First-principles data

At the harmonic transition-state theory on r2SCAN+rVV10//rev-vdW-DF2 level, the reaction Ru(cymene)(tmm)* → Ru(cyclo[C(C(CH3)2)CHCHC(CH3)CHCH])(tmm)* + H* on Ru(0001) precovered with 5.0 H per nm² (1.59 nm² cell, cymene: p-cymene, tmm: trimethylenemethane) (remark: the same calculation in rev-vdW-DF2 missed its lab check on clean surfaces' barriers; the search may have missed a lower arrangement of the layer; may be too fast, as any rise to the separated fragments isn't counted) shows a log10(kf/s⁻¹) at 200 °C of 12.5, a log10(kf/s⁻¹) at 300 °C of 12.6 and a log10(kf/s⁻¹) at 400 °C of 12.6. According to harmonic transition-state theory on rev-vdW-DF2, the reaction Mo(PhEt)2* → Mo(PhEt)* + PhEt* on Mo(110) (PhEt: ethylbenzene) (remark: this method missed its lab check on barriers; the path may rise further; only an estimate, as no saddle converged) has a log10(kf/s⁻¹) at 200 °C of 1.6, a log10(kf/s⁻¹) at 300 °C of 3.4, a log10(kf/s⁻¹) at 400 °C of 4.7, a log10 of the reverse rate coefficient in s⁻¹ per surface site at 300 °C, for unit coverages of the reacting species of -26.6 and a log10 of the reactive sticking coefficient at 300 °C of 0.0.